Calculated properties

[GFN1-xTB (tight binding)] 4H-GeC in P63mc, -3% uniaxial strain along [0001]: electron effective mass = 0.37 electron masses
[HSE06] tetragonal Al3 Ga1 Ir4 Rh4 Zn4 in P-42m (remark: doubtful): density of states within about 0.4 eV of the Fermi level = 0.220 states/eV per atom